First-principles data

IrCu, (100) film, about 11 Å thick ({111} on the underlying cubic axes) by r2SCAN => density of states within about 0.2 eV of the Fermi energy 1.182 states/eV per atom
In2La3Zn in P4/mmm, tetragonal, (110) facet, 5.3 Å film by r2SCAN => E_vac − E_F 2.9 eV
CuScSrTe3 in P2_1/m, monoclinic by LDA (remark: doubtful: it includes the strain energy of another functional's geometry) => E_f -1.1 eV per atom
Br3KSr in R-3, rhombohedral, neutral Br vacancy defect (Vac_Br), 30-atom cell by r2SCAN+rVV10 => cell spin magnetic moment 1 μB, largest on-site spin moment 0.056 μB
S2SeY3 in P-3m1, trigonal by LAK => density of states within about 0.4 eV of the Fermi energy 0.467 states/eV per atom
PS4Sc4 in I4/m, tetragonal, (110) facet, 11.5 Å film by HSE06 => calculated bandgap energy 0.0 eV
AgInMg2S4 in Cm, monoclinic by PBEsol (remark: without LO-TO splitting) => top zone-centre optical mode 378 cm⁻¹
Na3ScF6 in P21/c, H substituting for F (site 1 of 3), 1 in 24 by vdW-DF2 (remark: doubtful: it includes the strain energy of another functional's geometry) => energy of substitution 5.3 eV